Compound  Case  Method  Remark  Reaction energy (electronic) [eV]  Gibbs free energy of reaction at 200 °C and 1 bar partial pressure of each gas [eV]  Gibbs free energy of reaction at 300 °C and 1 bar partial pressure of each gas [eV]  Gibbs free energy of reaction at 400 °C and 1 bar partial pressure of each gas [eV]
reaction Ru(acac)3(g) + 8 O3(g) → Ru(s) + 15 CO2(g) + 21/2 H2(g)  acac: acetylacetonate  RPBE//rev-vdW-DF2  this method missed its lab check, putting depositions too far uphill  -58.19  -69.92  -72.00  -74.10
the reaction MoCl5(g) + 5 Zn(C2H5)2(g) → Mo(s) + 5 Zn(C2H5)Cl(g) + 5 C2H4(g) + 5/2 H2(g)  -  r2SCAN+rVV10//rev-vdW-DF2  this method missed its lab check, putting depositions too far uphill  0.43  -4.48  -5.35  -6.22